{"formula": "sapphire (Al₂O₃)", "case": "Ca_{Al}, charge +1, spin 1, about C1 symmetry, nucleus: Ca with 6 O at 2.08 to 2.29 Å, part of the defect, 4.08 Å from the atom with the most spin", "xc": "r2SCAN on HSE06 geometries", "calcium-43 NQCC [MHz]": 4.34, "∫(ρ↑ − ρ↓) dV over the atom's Voronoi cell [electrons]": 0.026}
{"formula": "monoclinic Ga₂O₃", "case": "Ca_{Ga}–Hf_{Ga} center, charge +1, spin 1/2, on the Ga site with 6 O at a mean 2.00 Å and the Ga site with 6 O at a mean 2.00 Å, about C1 symmetry, nucleus: Ca with 6 O at 2.15 to 2.31 Å, part of the defect, 2.29 Å from the atom with the most spin", "xc": "r2SCAN on HSE06 geometries", "calcium-43 NQCC [MHz]": -3.33, "∫(ρ↑ − ρ↓) dV over the atom's Voronoi cell [electrons]": -0.003}